DFT results

With HSE06 hybrid DFT, we obtain for interstitial C near the interface of nitrided SiO2 on 4H-SiC(11-20) (in 4H-SiC at 7.3 Å from interface 2, charge-dependent bonding: 1 C + 2 Si (+2), 1 C + 3 Si (-2)) (remark: one site in one model; this method missed its lab check) a (+2/+1) charge transition level above the VBM of 4H-SiC of 0.88 eV, a depth of the +2/+1 charge transition level below the conduction band edge of 4H-SiC of 2.26 eV, a (+2/+1) charge transition level above the a-SiO2 VBM of 3.47 eV, an E_CBM(a-SiO2) − ε(+2/+1) of 4.00 eV, a (+1/0) charge transition level above the VBM of 4H-SiC of 1.53 eV and a depth of the +1/0 charge transition level below the conduction band edge of 4H-SiC of 1.61 eV. With r2SCAN meta-GGA, we obtain for substitutional Si on the C site near the Al2O3/4H-SiC(0001) interface (in 4H-SiC, 5.8 Å from interface 2 on the C face (000-1) facing Al2O3, bonded to 4 Si) (remark: one site in one model; the same calculation in HSE06 missed its lab check) a (+1/0) charge transition level above the VBM of 4H-SiC of 0.11 eV.